Crystal & Symmetry & Case & Functional & Remark & ε$_{eng}$ at peak tensile stress [%] \\
\hline
cubic Co & Fm-3m & under [100] uniaxial tensile stress & r2SCAN & not checked against measurements; in PBEsol an instability sets in before the peak & 42.5 \\
cubic ZnCu & Pm-3m & under [100] uniaxial tensile stress & RPBE & not checked against measurements; so low a stress is rough, and there may be a later peak & 3.1 \\
cubic AlRh & Pm-3m & under [111] uniaxial tensile stress & r2SCAN & not checked against measurements; in r2SCAN an instability sets in before the peak & 22.5 \\
TiAl3 & I4/mmm & D022 structure, in tension along [001], other stresses relaxed & PBEsol & not checked against measurements; in r2SCAN an instability sets in before the peak & 27.5 \\
cubic BeCu & Pm-3m & under [110] uniaxial tensile stress & r2SCAN & not checked against measurements; in r2SCAN an instability sets in before the peak & 22.5 \\
PdSi & Pnma & MnP-type structure, axes b < a < c, in tension along [010], other stresses relaxed & r2SCAN & not checked against measurements; in r2SCAN an instability sets in before the peak & 20 \\
InN & P63mc & wurtzite structure, in tension along [10-10], other stresses relaxed & r2SCAN & not checked against measurements & 16.9 \\
hexagonal AlTi$_2$C & P6$_3$/mmc & MAX-phase structure under uniaxial tensile stress along [2-1-10], lateral and shear stresses relaxed to zero & RPBE & not checked against measurements & 20 \\
cubic GaSb & F-43m & under [210] uniaxial tensile stress & r2SCAN & not checked against measurements & 22.5 \\
TiSi2 & Cmcm & C49 structure, axes a < c < b, in tension along [001], other stresses relaxed & RPBE & not checked against measurements; in r2SCAN an instability sets in before the peak & 20 \\
Zr & P63/mmc & in tension along [2-1-10], other stresses relaxed & r2SCAN & not checked against measurements & 5.3 \\
hexagonal TaN & P-62m & ε polymorph, pulled along [0001] with the five other stress components held at zero & RPBE & not checked against measurements; in r2SCAN an instability sets in before the peak & 32.5 \\
VSi2 & P6222 & C40 structure, in tension along [10-10], other stresses relaxed & PBEsol & not checked against measurements & 16.2 \\
ZrO2 & Pca21 & polar orthorhombic structure, axes b < c < a, in tension along [010], other stresses relaxed & PBEsol & not checked against measurements & 15 \\
cubic AlMo$_3$ & Pm-3n & Cr$_3$Si structure, under uniaxial tensile stress along [111] & RPBE & not checked against measurements & 21.3 \\
monoclinic Sn$_4$Ni$_3$ & C2/m & Ni$_3$Sn$_4$ structure type (b < c < a, β = 105°), uniaxial-stress tensile loading along [100] & PBEsol & not checked against measurements & 12 \\